DFT results

According to DFT-r2SCAN, rhombohedral Mn4Co3 in #148 has an average volume per atom of 11.9 Å^3/atom.
According to DFT-PBEsol, tetragonal TbZrSb in #139 has an average volume per atom of 24.4 Å^3/atom.